DFT results

Q: What does DD-PBE0 on HSE06 geometries give for a defect pair of Be at a substitutional site and a lattice vacancy in diamond (C) (charge -3, spin 1/2, about Cs symmetry, nucleus: C with 4 C at 1.52 to 1.56 Å, 1.52 Å from the atom with the most spin, mean of 2 alike)?
A: The isotropic ¹³C hyperfine coupling constant is -12.0 MHz, the ¹³C anisotropic hyperfine parameter b (A∥ = a + 2b) is 0.68 MHz and the net unpaired spin inside the atomic Voronoi polyhedron is -0.003 electrons.

Q: What does HSE06 on r²SCAN geometries give for an O atom (bonded to 3 In; 3.75 Å from the defect) at interstitial H (charge -1; as a hydroxyl; nearest metals In at 2.3 Å, In at 2.4 Å, In at 2.7 Å, In at 2.9 Å and In at 2.9 Å) in amorphous indium gallium oxide with an atomic In:Ga ratio of 3:1 (remark: such values missed their lab check; a learned potential made the glass; metals trap two of the electrons, and in HSE06 such forms are almost never as stable as charge +1)?
A: The ¹⁷O NMR quadrupolar coupling parameter C_Q is 5.37 MHz.

Task: estimate the rev-vdW-DF2 result for an interstitial F atom beneath the Al3Ti(110) surface with Al termination (5.7 F/nm² adlayer (4 per cell), weakest-bound atom placed in its most stable position at most 2.15 Å beneath the surface, all others adsorbed).
Answer: largest atomic displacement in the host lattice caused by all the cell's fluorine atoms together 1.22 Å and host-lattice strain energy per cell due to all F atoms 1.29 eV

Q: What does r²SCAN+rVV10 give for Mo(CO)6 adsorbed on bare wurtzite ZnO(10-10) (coverage 0.75 per nm², intact)?
A: The shortest Mo(adsorbate)-Zn(surface) bond length is 2.85 Å, the shortest O(adsorbate)-Zn(surface) bond length is 2.05 Å, the shortest C(adsorbate)-O(surface) bond length is 1.37 Å, the maximum change in Mo–C bond length upon adsorption is 0.196 Å and the maximum change in C–O bond length upon adsorption is 0.100 Å.

Q: What does LAK on r²SCAN geometries give for an O atom (bonded to 4 Zn; 2.76 Å from the defect) at interstitial H (charge -1; as H on metal; nearest metals Zn at 1.7 Å, Zn at 1.7 Å, Zn at 2.2 Å, Zn at 2.8 Å and Zn at 3.4 Å) in amorphous gallium zinc oxide with an atomic Ga:Zn ratio of 1:5 (remark: such values missed their lab check; a learned potential made the glass; usually not the lowest form at this charge)?
A: The ¹⁷O NMR quadrupolar coupling parameter C_Q is -1.78 MHz.

Task: estimate the PBE0-D3(BJ)//ωB97X-D3(BJ) result for the reactant complex of the gas-phase protolysis MoO2(acac)2 + H2O2 → MoO2(acac)(OOH) + Hacac (singlet; Hacac: acetylacetone (enol), acac: acetylacetonate) (remark: not checked against measurements).
Answer: enthalpy minus the summed enthalpies of the isolated reactants, all at 298 K -41.8 kJ/mol

Task: estimate the r²SCAN on r²SCAN+rVV10 geometries result for a C atom (bonded to H, 2 C and Mg; C-C 1.42 Å, C-Mg 2.36 Å; one of 5 alike) of intact adsorbed MgCp2 on amorphous Al2O3 surface at a coverage of 7.2 F atoms per nm² (surface concentration Γ = 0.90 nm⁻²) (remark: one small patch, and a learned potential made the glass; the surface is metastable, as it has a lower form; partly dissociated, with a bond stretched by over 18%; a bond of the surface opens).
Answer: ground-state Bader charge of C -0.16 e, Bader charge of C with the core hole (hole charge included) -1.27 e, extra electrons in the adsorbate's Bader volumes with the core hole relative to the ground state (overestimate of charge transfer) 0.07 and range (max − min) of C 1s shifts over like atoms in the initial-state approximation 0.09 eV

Task: estimate the rev-vdW-DF2 result for an ordered monolayer of the phosphonic acid C4H11O3P (R-PO(OH)2 → RPO3H* + ½ H2, R = butyl) on (110) face of bare copper (molecules packed at 3.72 per nm², 1 to a cell) (remark: this kind of calculation missed its lab check; such tilts were far too large).
Answer: off-normal tilt of the molecular chains 49 °

Task: estimate the r²SCAN with HSE06 band edges result for Bi incorporated on the Ga sublattice in gallium aluminum phosphide (Ga3AlP4) (P-43m) (chemically ordered alloy) (remark: such peaks were too low in GaN).
Answer: PL peak position for radiative electron capture by the +1 charge state 1.04 eV

Q: What does r2SCAN meta-GGA give for an In atom (with a share of the trapped electrons; neighbours O at 2.13, 2.14, 2.35, 2.37 and 2.48 Å; nearest metal In at 2.98 Å; 5.54 Å from the defect) at interstitial H (charge -1; as a hydroxyl; nearest metals Ga at 2.5 Å, Ga at 2.6 Å, Ga at 2.6 Å, In at 2.8 Å and In at 2.8 Å) in amorphous 3:2:1 indium-gallium-zinc oxide (remark: a learned potential made the glass; it may ionize in a larger cell; metals trap two of the electrons, and in HSE06 such forms are almost never as stable as charge +1; includes a lasting rearrangement of the glass)?
A: The increase in s-electron count within the atomic sphere relative to the same atom without the defect is 0.08.

Task: estimate the harmonic transition-state theory on r²SCAN+rVV10//rev-vdW-DF2 result for RuF5(ads) → RuF4(ads) + F(ads) over H-precovered (10.3 per nm²) Ru/Si-terminated RuSi(110) of the CsCl type (surface cell area 0.97 nm²) (remark: the same calculation in rev-vdW-DF2 missed its lab check on clean surfaces' barriers; the layer rearranges into a higher form than its reference, and a lower one may exist; it may split as it lands; the barrier may be far too high, as the path may not begin at the reactant's lowest pose; the barrier may be far too high, as the top wasn't joined to the reactant; no saddle, as the path falls straight to the products; may be too fast, as any rise to the separated fragments isn't counted).
Answer: log10 of the forward rate constant in s⁻¹ at 200 °C 6.3, log10 of the forward rate constant in s⁻¹ at 300 °C 7.1 and log10 of the forward rate constant in s⁻¹ at 400 °C 7.8

Task: estimate the rev-vdW-DF2 result for Ir(100) with adsorbed CHCCHC.
Answer: net adsorbate charge (Bader partitioning of the electron density) -0.64 e, adsorption-induced work function change at a coverage of one adsorbate per 1.19 nm² -0.52 eV and harmonic ν_max of the adsorbate 3040 cm⁻¹

Task: estimate the PBEsol at r²SCAN's lattice result for La on Zr's site next to Si on Hf's site in HfZrO4 (Pc) (polar orthorhombic phase, Hf and Zr in alternate (001) planes, charge -1, C1 symmetry, local vibrational mode: the highest of 3, mainly a stretch of O-Si) (remark: its lab check passed, but had no case like this).
Answer: harmonic frequency ω 826 cm⁻¹

Task: estimate the rev-vdW-DF2 result for SiH2CH3 on Si-terminated PtSi(011) (cell axes b < a < c) pre-covered with 6.3 Cl/nm² (surface cell area 1.58 nm²) (remark: the surface itself rearranges).
Answer: net adsorbate charge (Bader partitioning of the electron density) 0.41 e, ΔWF on adsorption -0.07 eV and harmonic ν_max of the adsorbate 3048 cm⁻¹

Q: What does HSE06 hybrid DFT give for a defect pair of Ca incorporated on the Al sublattice and Hf incorporated on the Al sublattice in wurtzite AlN (P63mc) (charge -1, spin 1/2, about C1 symmetry, nucleus: Al with 4 N at 1.84 to 1.93 Å, 3.07 Å from the atom with the most spin)?
A: The ²⁷Al quadrupolar coupling constant is -3.88 MHz, the quadrupolar asymmetry parameter η_Q is 0.89, the net unpaired spin inside the atomic Voronoi polyhedron is 0.117 electrons, the N_p↑ − N_p↓ in the atom's PAW sphere is 0.011 electrons and the integrated d spin density inside the atomic PAW sphere is 0.013 electrons.

Task: estimate the r²SCAN on HSE06 geometries result for Cr incorporated on the Ti sublattice in anatase TiO2 (charge -1, spin 3/2, about D2d symmetry, nucleus: Cr with 6 O at 1.97 to 1.98 Å, part of the defect and with the most spin) (remark: transition-metal guests' couplings missed their lab check; the orbital term is left out, and may be large; in a test radical the isotropic part was over 25% off the all-electron value).
Answer: Fermi contact hyperfine coupling of ⁵³Cr 28.9 MHz and axial part (A∥ − A_iso)/2 of the ⁵³Cr hyperfine tensor -0.23 MHz